Calculated properties

## hexagonal dicobalt germanide in P63/mmc
LAK results
average DOS within approximately ±0.2 eV of the Fermi level: 0.823 states/eV per atom

## MoRu3Co2 in P-6m2
DFT (LDA) results
average DOS within approximately ±0.2 eV of the Fermi level: 1.201 states/eV per atom
degree of spin polarisation around EF: 3.94 %
maximum local spin moment: 0.844 μ_B
E_MCA (positive: easy axis, negative: easy plane): 0.008 meV atom⁻¹
uniaxial magnetocrystalline anisotropy constant Ku (positive for easy axis): 0.098 MJ/m³
orbital moment m_orb of the most strongly magnetic element: 0.055 μ_B

## PtMo2Se4Te2 in P3m1
r²SCAN+rVV10 results
average DOS within approximately ±0.2 eV of the Fermi level: 0.323 states/eV per atom

## Au2SiS2Se in Imm2
DFT-r2SCAN results
remark: doubtful: it relaxed to a cell whose proportions differ from the given one's by over 8%
average DOS within approximately ±0.2 eV of the Fermi level: 0.031 states/eV per atom